The tin-vacancy pair (Sn_Si–V_Si) in 4H-SiC (most stable configuration on the diffusion path) was studied in DFT-r2SCAN (remark: a rival form or path lies close; not checked against measurements), where its relaxation volume in charge state 0 equals -0.7 Å3.
The tungsten-vacancy pair (W_Hf–V_Hf) in monoclinic HfO₂ (charge-state-specific ground-state geometry) was studied in DD-r2SCAN (remark: not checked against measurements), where its relaxation volume of the defect with charge -3, electron chemical potential at the VBM equals 3.8 Å3 and its trace of the relaxation volume tensor for q = -3, E_F at the CBM equals 0.1 Å3.
Within DFT-r2SCAN, the fluorine-vacancy pair (F_O–V_Al) in θ-Al₂O₃ [C2/m] (charge-state-specific ground-state geometry) (remark: not checked against measurements) is found to have a relaxation volume of the defect with charge -1, electron chemical potential at the VBM of -3.6 Å3 and a trace of the relaxation volume tensor for q = -1, E_F at the CBM of -10.8 Å3.
Within DFT-PBEsol, zirconium in an interstitial position in alpha-quartz SiO₂ (most stable configuration on the diffusion path) (remark: not checked against measurements) is found to have a relaxation volume of the defect with charge +2, electron chemical potential at the VBM of 10.0 Å3 and a trace of the relaxation volume tensor for q = +2, E_F at the CBM of 35.0 Å3.
Within DD-r2SCAN, the fluorine-fluorine pair (F_O–F_O) in monoclinic ordered Hf₀.₅Zr₀.₅O₂ [Pc] (atomically ordered alloy, global-minimum geometry for each charge state q) (remark: the pair may not be bound; not checked against measurements) is found to have a relaxation volume of the defect with charge +2, electron chemical potential at the VBM of 1.2 Å3, a trace of the relaxation volume tensor for q = +2, E_F at the CBM of 5.5 Å3, a change in formation energy per unit tensile biaxial strain in the (001) plane for charge state +2 with the Fermi level at the valence band maximum of -26 meV/% and a first derivative of the defect formation energy with respect to tensile strain, [100] uniaxial stress, q = +2, Fermi level pinned at the top of the valence band of -52 meV/%.